Simulation summary

purple plague in #225, fluorite-type structure, in tension along [111], other stresses relaxed by r²SCAN → minimum Au–Al distance at maximum stress among atoms that are neighbors in the unstrained crystal 2.62 Å, maximum Au–Al bond length at peak stress (bonds as defined in the unstrained crystal) 3.05 Å, min. Al-Al distance at max. stress (neighbors defined at zero strain) 2.97 Å, longest Al–Al bond length at peak stress (bonds as defined in the unstrained crystal) 3.34 Å